Calculated properties

r2SCAN meta-GGA predicts that SrIrCuO5 in C2/c has a net magnetization of 0.25 μ_B/atom.
HSE06 hybrid DFT gives the Ni$_6$CoFe$_3$(010) surface in P2$_1$/m (4.0 Å thin film) a net magnetization of 1.67 μ_B/atom.
DFT (PBEsol) gives the Rh$_2$SrO$_6$(11$\bar{2}$0) surface in P$\bar{3}$1m (7.8 Å thin film) a net magnetization of 0.07 μ_B/atom.
HSE06 hybrid DFT gives Fe$_8$Mn$_3$Si$_5$ in Pm$\bar{3}$m a net magnetization of 0.57 μ_B/atom.
HSE06 hybrid DFT gives Ti3Pd4In2 in P-3m1 a net magnetization of 0.27 μ_B/atom.
HSE12s predicts that MnAsSe$_2$S$_2$ in P$\bar{1}$ has a net magnetization of 0.43 μ_B/atom.
HSE06 hybrid DFT predicts that the Ga$_3$Co$_4$Ta(100) surface in I4/mmm (10.2 Å thin film) has a net magnetization of 0.54 μ_B/atom.
DFT (PBEsol) gives Ni$_2$Ge$_3$O$_8$ in C2/m a net magnetization of 0.31 μ_B/atom.
HISS gives a (010)-oriented surface of CuGeO$_3$ (copper metagermanate) in P2$_1$/c (6.8 Å thin film) a net magnetization of 0.20 μ_B/atom.
DFT (PBEsol) gives InMoO$_4$ in P2$_1$/c a net magnetization of 0.17 μ_B/atom.
DFT (PBEsol) predicts that the Ni$_5$Co$_6$Ir(001) surface in Immm (15.7 Å thin film) has a net magnetization of 1.19 μ_B/atom.
EV93 predicts that TlCdCrCl6 in P312 has a net magnetization of 0.33 μ_B/atom.
HSE06 hybrid DFT gives a thin (100)-oriented layer of Ir$_2$Ti$_2$Y (film thickness ~8 Å, plane indexed on the ordered lattice, Rh replacing the outermost Ir atoms) a net magnetization of 0.24 μ_B/atom.
HISS gives the GaMnMg$_2$N$_4$(010) surface in Pmn2$_1$ (11.4 Å thin film) a net magnetization of 0.25 μ_B/atom.
r2SCAN meta-GGA gives Fe$_3$V$_2$Si in P6$_3$/mmc a net magnetization of 0.99 μ_B/atom.
DFT-LDA gives Mn2Pt10AsP in I4/mmm a net magnetization of 0.63 μ_B/atom.